Computed values

Crystal	System	Theory	Smallest-magnitude principal value of the ¹⁴N hyperfine tensor [MHz]	Intermediate-magnitude principal value of the ¹⁴N hyperfine tensor [MHz]	Largest-magnitude principal value of the ¹⁴N hyperfine tensor [MHz]	Core-polarization contribution to the ¹⁴N isotropic hyperfine coupling constant [MHz]
hexagonal GaN	complex of Ca on the Ga site and Cd on the Ga site, charge -1, spin 1/2, about Cs symmetry, nucleus: N with 2 Ga at 1.90 Å, 1 Cd at 2.18 Å and 1 Ca at 2.24 Å, with the most spin	HSE06	-9.52	-9.97	95.9	-35.8